First-principles data

Calculations on rhombohedral SnIrF$_{6}$ (#148) with r²SCAN yield a compression modulus of 30 GPa.
With PET-MAD-S 1.6 (machine-learned potential), we obtain for tetragonal WIr$_{2}$In (#123) a compression modulus of 215 GPa.
Calculations on hexagonal SrPt$_{2}$Zn$_{3}$ (#191) with PBEsol yield a compression modulus of 108 GPa.
With PET-OMAD-S (machine-learned potential), we obtain for cubic MgGa$_{2}$ (#227) a compression modulus of 51 GPa.
With PBEsol, we obtain for rhombohedral Tl$_{6}$MoO$_{12}$ (#148) a compression modulus of 132 GPa.
With PET-OMat-S (machine-learned potential), we obtain for tetragonal Co$_{2}$Al$_{3}$RuCu$_{2}$ (#107) (remark: doubtful: it relaxed to a cell whose proportions differ from the given one's by over 8%) a compression modulus of 156 GPa.
With PET-MAD-S 1.6+D3(BJ) (machine-learned potential), we obtain for MgZnSi2P4 (I-4) a compression modulus of 82 GPa.
With PET-MAD-S 1.6 (machine-learned potential), we obtain for tetragonal CaZnIn$_{5}$ (#123) a compression modulus of 41 GPa.
Calculations on AuGaSn (F-43m) with PBEsol yield a compression modulus of 81 GPa.
With PET-MAD-S 1.6 (machine-learned potential), we obtain for orthorhombic ScInAuAl (#47) a compression modulus of 84 GPa.
With PET-MAD-S 1.6 (machine-learned potential), we obtain for rubidium potassium sodium bromide (RbK2NaBr4) (P2/m, #10) a compression modulus of 16 GPa.
With MACE-MPA-0 (machine-learned potential), we obtain for orthorhombic Rb$_{2}$Ag$_{2}$TiSe$_{4}$ (#21) a compression modulus of 19 GPa.
With PET-MAD-S 1.6 (machine-learned potential), we obtain for hexagonal ScAgGa (#187) a compression modulus of 86 GPa.
Calculations on hexagonal Mg$_{2}$LaCdP$_{3}$ (#194) with PET-MAD-S 1.6 (machine-learned potential) yield a compression modulus of 59 GPa.
Calculations on monoclinic Na$_{2}$HgSnSe$_{2}$S$_{2}$ (#5) with PBEsol yield a compression modulus of 25 GPa.
Calculations on tetragonal Zr$_{8}$Fe$_{3}$Ni (#89) with MACE-MPA-0 (machine-learned potential) yield a compression modulus of 114 GPa.